Computed values

| Formula | Space group | Method | Remark | Orientationally averaged unscreened plasma frequency [eV] | Basal-plane Drude plasma energy ħω_p [eV] |
|---|---|---|---|---|---|
| YZnAs | P-6m2 | GGA-PBEsol | doubtful | 2.362 | 2.438 |